First-principles data

subsurface interstitial Si under the Ru(10-11) surface, 1.5 Si atoms/nm², most stable site 2.15 to 4.3 Å deep by r2SCAN+rVV10 on rescaled rev-vdW-DF2 geometries (remark: the same calculation in rev-vdW-DF2 missed its lab check on pure metals; metastable, as a structure with a displaced host atom lies over 1 eV lower) → absorption energy (Si taken from solid Si, negative if exothermic) 4.28 eV, energy with respect to surface-adsorbed Si 6.23 eV
subsurface interstitial B in the ferromagnetic Ni(100) slab, 1.8 × 10¹⁴ B atoms/cm², most stable position down to a depth of 2.15 Å by RPBE on rescaled rev-vdW-DF2 geometries (remark: the same calculation in rev-vdW-DF2 missed its lab check on pure metals; a host atom moved far off its site) → energy change on absorbing one boron atom from BH₃ gas, leaving 3/2 H₂ in the gas phase (negative if energy is released) -1.23 eV, energy with respect to surface-adsorbed B 0.27 eV
Al/Ru-terminated RuAl(110) with S in a subsurface interstitial position, 1.3 × 10¹⁴ S atoms/cm², most stable position down to a depth of 2.15 Å by RPBE on rescaled rev-vdW-DF2 geometries (remark: the same calculation in rev-vdW-DF2 missed its lab check on pure metals; metastable, as a structure with a displaced host atom lies over 1 eV lower) → E_abs(S) relative to gas-phase H₂S minus H₂ (negative = energetically favorable) 3.33 eV, energy with respect to surface-adsorbed S 5.08 eV